Computed values

crystal  space group  system  functional  result
Bi₂S₂Se  Pnnm, no. 58  -  r²SCAN  electron effective mass m* 0.18 m₀
NbTi₃Sb₂P₂  P3m1, no. 156  +3% strain along the [0001] axis, no transverse cell relaxation  r2SCAN+SOC  density of states N(E) averaged over approximately E_F ± 0.2 eV 0.440 states/eV per atom